According to GGA-PBEsol, the (010) surface of U2CrN3 (Immm) (5.5 Å film) (remark: doubtful) has a surface energy of 2.41 J/m2.
According to r²SCAN, the (110) surface of Ti2CoIn (C2/m) (9.0 Å film) has a mean distance to the nearest neighbour of 2.447 Å, a distance between the film's outermost nuclei of 7.919 Å and a shortest distance between two atoms of 2.193 Å.
According to HISS, In<sub>2</sub>SeS (P6<sub>3</sub>mc) has a calculated band gap of 1.77 eV.
According to HSE, the (100) facet of Pt<sub>8</sub>Ga (I4/mmm) (8.3 Å film) has a work function of 5.23 eV.
According to BEEF-vdW, Ag<sub>2</sub>CdSiSe<sub>4</sub> (I-42m) has a calculated widest gap near the Fermi level of 0.302 eV and a calculated gap between filled and empty levels of 0.302 eV.
According to mBEEF, ScAl2Si (I-4m2) has a density of states within about 0.4 eV of the Fermi level of 0.338 states/eV per atom.
At the HSE level, a neutral Ba interstitial in Ba3Ti2InO9 (P-3m1) (30-atom cell) shows a net spin moment of the cell of 0.000 μB and a largest spin moment on one atom of 0.000 μB.
According to optPBE-vdW, the (001) surface of LaIn3Bi2 (C2/c) (9.2 Å film) (remark: doubtful: it includes the strain energy of another functional's geometry) has a surface energy of 0.38 J/m2.